Calculated properties

According to HSE06 hybrid DFT, a neutral platinum-site vacancy (next to 6 Cu and 6 Pt) in Pt7Cu2 [P-31m, #162] (supercell of 27 atoms) has a DOS near EF (about ±0.4 eV) of 0.685 states/eV per atom.

According to r2SCAN meta-GGA, bismuth on the antimony site in Zr5Al2Sb [Fmmm, #69] (1/4 substitution) has a DOS near EF (about ±0.4 eV) of 1.048 states/eV per atom.